Simulation summary

When ZnCd2S3 in Cmc2_1, orthorhombic is calculated with LDA, the computed smallest direct gap is 1.106 eV.
When Cu2SbNS8 in C2 is calculated with rVV10, the hole mass (harmonic mean over directions) is 1.503 m_e, the shear modulus (Hill average) is 7.55 GPa, the Young's modulus (Hill average) is 20.29 GPa and the Poisson's ratio (Hill average) is 0.344.